First-principles data

We ran TASK on O_i near the SiO₂/Si₀.₅Ge₀.₅(001) interface, Si₀.₅Ge₀.₅ strained to Si (0.9 Å into the Si0.5Ge0.5 from interface 2, bonded to 1 Ge + 1 Si at charge 0, bonded to 2 Si at charge -2) (remark: one site in one model; shallow levels aren't counted) and found that its stable charge across the gap of Si0.5Ge0.5 is 0.00 e.